Computed values

BaAg4Te3 (Cmcm)
functional: HSE06 hybrid DFT
calculated energy gap: 0.86 eV

SnO(SO<sub>4</sub>) (Pnma)
functional: HSE06 hybrid DFT
calculated energy gap: 4.44 eV

HgGeN<sub>2</sub> (Pna2<sub>1</sub>)
functional: HSE06 hybrid DFT
calculated energy gap: 1.16 eV

intermetallic Sc<sub>2</sub>Au<sub>3</sub>Ga<sub>5</sub> (Ibam)
functional: r2SCAN meta-GGA
calculated energy gap: 0.00 eV

Zn5SeS4 (I-4)
functional: r2SCANh
calculated energy gap: 3.16 eV

ordered AlSb<sub>0.5</sub>P<sub>0.5</sub> (I-42d)
functional: HSE06 hybrid DFT
calculated energy gap: 1.80 eV

Ca<sub>2</sub>PF (R-3m)
functional: HSE06 hybrid DFT
calculated energy gap: 1.98 eV

Si(SO<sub>4</sub>)<sub>2</sub> (C2/c)
functional: DD-RSH-CAM
calculated energy gap: 11.25 eV